First-principles data

We ran r²SCAN on a Zn atom (bonded to 4 O; 3.22 Å from the defect) at an O vacancy holding one H (charge -1; as H on metal; the missing O was bonded to 1 In and 3 Zn; nearest metals Zn at 1.8 Å, Zn at 2.0 Å, Zn at 2.2 Å, In at 2.7 Å and Zn at 3.0 Å) in amorphous In-Zn oxide (In:Zn = 1:5) (remark: not checked against measurements; a learned potential made the glass; it may ionize in a larger cell; metals trap two of the electrons, and in HSE06 such forms are almost never as stable as charge +1; includes a lasting rearrangement of the glass; without the cell's charged background, about 0.2 eV higher per unit of positive charge; with the core hole its sign may differ) and found that its initial-state Zn 1s core-level binding energy shift relative to the Zn average in the defect-free film is 0.15 eV and its Zn 1s binding energy shift in the initial-state approximation, relative to the same atom without the defect is -0.04 eV.
When the Si-vacancy pair (Si_Ga–V_Ga) in zinc-blende gallium(III) phosphide (charge -1, spin 1/2, about C1 symmetry, nucleus: P with 3 Ga at 2.32 to 2.34 Å, 3.6 Å from the atom with the most spin) is calculated with HSE (remark: the isotropic part lacks core polarization), the weakest principal phosphorus-31 hyperfine coupling is 127 MHz, the middle principal phosphorus-31 HFC value by magnitude is 128 MHz and the strongest principal phosphorus-31 hyperfine coupling is 192 MHz.